Simulation summary

We ran r2SCAN+rVV10 on SnMgTe2 [#166] and found that its Drude plasma frequency is 0.44 eV, its rms Fermi velocity ⟨v_F²⟩^(1/2) is 3.15 ×10⁵ m/s, its ρ0λ product is 824 ×10⁻¹⁶ Ω m², its min. plasma freq. is 0.42 eV, its maximum plasma frequency is 0.48 eV and its ρλ product along the best axis is 704 ×10⁻¹⁶ Ω m².

We ran r2SCAN on AlRhRuSi [#216] and found that its Drude plasma frequency is 4.11 eV, its rms Fermi velocity ⟨v_F²⟩^(1/2) is 5.39 ×10⁵ m/s and its ρ0λ product is 20.4 ×10⁻¹⁶ Ω m².

We ran r2SCAN on GaAu5Ca6 [#71] and found that its Drude plasma frequency is 5.35 eV, its rms Fermi velocity ⟨v_F²⟩^(1/2) is 7.02 ×10⁵ m/s, its ρ0λ product is 12.9 ×10⁻¹⁶ Ω m², its min. plasma freq. is 4.62 eV, its maximum plasma frequency is 6.08 eV and its ρλ product along the best axis is 10.1 ×10⁻¹⁶ Ω m².

When Ni4Zr3Si4 [#71] is calculated with r2SCAN, the Drude plasma frequency is 1.74 eV, the rms Fermi velocity ⟨v_F²⟩^(1/2) is 2.91 ×10⁵ m/s, the ρ0λ product is 59.9 ×10⁻¹⁶ Ω m², the min. plasma freq. is 1.14 eV, the maximum plasma frequency is 1.98 eV and the ρλ product along the best axis is 49.4 ×10⁻¹⁶ Ω m².

When MnCaGe2 [#11] is calculated with r2SCAN, the Drude plasma frequency is 2.24 eV, the rms Fermi velocity ⟨v_F²⟩^(1/2) is 3.17 ×10⁵ m/s, the ρ0λ product is 33.2 ×10⁻¹⁶ Ω m², the min. plasma freq. is 1.29 eV, the maximum plasma frequency is 3.15 eV and the ρλ product along the best axis is 17.1 ×10⁻¹⁶ Ω m².

When Ga2InRh3 [#123] is calculated with r2SCAN, the Drude plasma frequency is 5.18 eV, the rms Fermi velocity ⟨v_F²⟩^(1/2) is 7.42 ×10⁵ m/s, the ρ0λ product is 15.0 ×10⁻¹⁶ Ω m², the min. plasma freq. is 5.00 eV, the maximum plasma frequency is 5.53 eV and the ρλ product along the best axis is 11.8 ×10⁻¹⁶ Ω m².

We ran r2SCAN on Y2RhZn [P21/m] and found that its Drude plasma frequency is 3.51 eV, its rms Fermi velocity ⟨v_F²⟩^(1/2) is 3.83 ×10⁵ m/s, its ρ0λ product is 16.3 ×10⁻¹⁶ Ω m², its min. plasma freq. is 2.59 eV, its maximum plasma frequency is 4.08 eV and its ρλ product along the best axis is 13.0 ×10⁻¹⁶ Ω m².

We ran r2SCAN on CuRhCa2 [#11] and found that its Drude plasma frequency is 2.63 eV, its rms Fermi velocity ⟨v_F²⟩^(1/2) is 4.00 ×10⁵ m/s, its ρ0λ product is 31.5 ×10⁻¹⁶ Ω m², its min. plasma freq. is 2.25 eV, its maximum plasma frequency is 2.89 eV and its ρλ product along the best axis is 23.7 ×10⁻¹⁶ Ω m².